DFT results

| crystal | system | method | remark | result |
|---|---|---|---|---|
| a free-standing (111) film of 6 cation layers cut from polar orthorhombic (Pca21) HfO2 | polar axis c, with 1 × (OH⁻ added on the positive face and H⁺ added on the negative face), doped with 1 Ti for Hf per 45 Å² cell, dopants in the outermost cation layer at the polarization's positive face | LDA on r2SCAN+rVV10 geometries | not checked against measurements; sensitive to the arrangement of H | change in the vacuum level difference across the slab relative to the undoped slab (positively polarised face minus negatively polarised face) 0.02 eV |
| unsupported 6-cation-layer (001) slab cleaved from ferroelectric o-ZrO2 (Pca21) | polar axis c, 1×2 cell, with 2 × (OH⁻ added on the positive face and H⁺ added on the negative face), doped with 2 Dy for Zr and 1 O vacancy per 53 Å² cell, dopants in the outermost cation layer at the polarization's positive face | LDA on r2SCAN+rVV10 geometries | not checked against measurements; includes a lasting rearrangement of the host; sensitive to the arrangement of H | change in the vacuum level difference across the slab relative to the undoped slab (positively polarised face minus negatively polarised face) 0.19 eV |
| free-standing wz-AlN(0001) (bulk space group P6_3mc, thickness of 7 cation layers) | 2×2 cell, with 3 × (OH⁻ added on the positive face and H⁺ added on the negative face), doped with 1 Y for Al per 33 Å² cell, dopants in the outermost cation layer at the polarization's positive face | LDA on r2SCAN+rVV10 geometries | not checked against measurements; includes a lasting rearrangement of the host; sensitive to the arrangement of H | change in the vacuum level difference across the slab relative to the undoped slab (positively polarised face minus negatively polarised face) -0.09 eV |
| m-Hf0.5Zr0.5O2 (-111) slab in vacuum (P21/c, 6 cation layers) | Hf and Zr in alternate planes, with 2 H2O taken up on each face, doped with 2 N for O and 1 O vacancy per 44 Å² cell, dopants in the outermost cation layer at the face with the higher vacuum level before doping | LDA on r2SCAN+rVV10 geometries | not checked against measurements; sensitive to the arrangement of H | change in the vacuum-level step ΔE_vac due to doping (high-E_vac minus low-E_vac surface, labeled before doping) -0.85 eV |